Calculations on a phosphorus-on-oxygen substitution (PO) in B1 MgO (charge +1, spin 1, about D3d symmetry, nucleus: Mg with 5 O at 1.93 to 2.15 Å and 1 P at 2.35 Å, 2.35 Å from the atom with the most spin, mean of 6 alike) with r2SCAN on HSE06 geometries yield a ²⁵Mg nuclear quadrupole coupling constant of -8.11 MHz and a Voronoi spin population of the atom of 0.037 electrons.